Simulation summary

Within r²SCAN, Ta2AsPO10 (space group C2, No. 5) (remark: doubtful) is found to have a hole eff. mass (directional harmonic avg.) of 3.181 m₀.
Within rSCAN, phosphorus incorporated on the silicon sublattice (PSi) (site 4 of 7) in ordered Ge0.125Si0.875 (space group Pm, No. 6) (7.14% P) is found to have a calculated widest DOS gap near the Fermi level EF of 0.229 eV and a calculated energy separation between the highest filled and lowest empty states of 0.000 eV.
the scandium gallium nitride Sc2GaN3 (space group Immm, No. 71) was studied in PBEsol, where its cell length a equals 3.111 Å, its b equals 4.467 Å and its lattice parameter c equals 9.222 Å.
Within r²SCAN+D3(BJ), a two-dimensional (2D) nanosheet of rhombohedral Sb2Se3 (1 layer) is found to have an average distance from each atom to its closest neighbor of 2.826 Å, a distance between the outermost atomic planes of 6.864 Å and a cell length a of 4.010 Å.
Within vdW-DF-cx, neutral antisite phosphorus on the indium sublattice (PIn) (next to 4 As) in ordered In0.75Ga0.25P0.25As0.75 (space group Pmm2, No. 25) (32-atom cell, from the pure elements) (remark: doubtful: it includes the strain energy of another functional's geometry) is found to have an E_form of 1.90 eV.
Neutral oxygen in an interstitial position (O_{i}) in ordered KI0.25Cl0.75 (space group Pm-3m, No. 221) (32-atom cell) was studied in r²SCAN, where its maximum atomic displacement in the host lattice equals 0.573 Å.
Within LDA, MnCoPt3Ni3 intermetallic (space group P-4m2, No. 115) is found to have a density of electronic states g(E) within roughly 0.4 eV on either side of the Fermi level of 1.353 states/eV per atom, a near-EF spin polarization of 42.18 % and a largest local magnetic moment (spin contribution) of 2.829 Bohr magnetons.
Within PBE, ordered KCl0.5Br0.5(110) (space group P4/mmm, No. 123) (9.8 Å film) is found to have an ionization potential of 6.08 eV.
Pt2Mo-type VNi2(110) (4.1 Å film) was studied in PET-OMat-S (machine-learned potential), where its E_surf equals 2.26 J/m².
Within PBEsol, a slab cut parallel to the (10-10) plane of niobium carbide Nb2C (about 8 Å thick, with Mo for the outermost Nb) is found to have an average distance from each atom to its closest neighbor of 2.118 Å, a distance between the outermost atomic planes of 6.347 Å and a distance from a substituent to the closest unsubstituted atom of the slab of 2.032 Å.
ordered Hf0.5Zr0.5C(11-20) (space group P-6m2, No. 187) (5.0 Å film) was studied in MACE-MPA-0 (machine-learned potential), where its E_surf equals 2.99 J/m².
The (100) surface plane of Y3Au2 intermetallic (space group P4/mbm, No. 127) (8.0 Å film) was studied in MACE-MPA-0 (machine-learned potential), where its E_surf equals 0.92 J/m².